A two-dimensional crystal of Mg3CuCl8 (+1.6% in-plane biaxial strain) was studied in PBEsol, where its magnetic moment per atom equals 0.08 μB per atom.
Co3Ag3In2Bi2 [#25] was studied in PBE, where its magnetic moment per atom equals 0.25 μB per atom.
Within r2SCAN, Sb2RuFeO6 [#146] (remark: doubtful: the cells may be in different spin or electronic states, so their differences needn't come from the stated change) is found to have a magnetic moment per atom of 0.40 μB per atom.
Within LDA, VSn2S6 [#164] is found to have a magnetic moment per atom of 0.11 μB per atom.
Mn3NiN [Pm-3m] (+1.5% uniaxial strain along [001]) was studied in LDA (VWN), where its magnetic moment per atom equals 0.00 μB per atom.
Within PBE, Fe3PtNi3 [#160] (+1.2% (0001) biaxial strain) is found to have a magnetic moment per atom of 1.48 μB per atom.
Na2Ni3VO8 [#7] was studied in PBE+U, where its magnetic moment per atom equals 0.21 μB per atom.
L12 Fe3Pd (3 GPa, relaxed from P4/mmm) was studied in PBE, where its magnetic moment per atom equals 2.10 μB per atom.